Calculated properties

| Formula | Method | Remark | Thermodynamic threshold (T = 0 K) [eV] |
|---|---|---|---|
| gas-phase dissociative electron attachment e⁻ + RhCp(PMe3) → Rh(PMe3) + Cp⁻ | ωB97M-V//ωB97X-D3(BJ) | not checked against measurements; a ground state's spin is unsure | 1.11 |
| dissociative attachment process e + TaHCl → Cl⁻ + TaH in the gas phase | ωB97M-V//ωB97X-D3(BJ) | not checked against measurements; includes a large, rough spin-orbit shift; a ground state's spin is unsure | 1.13 |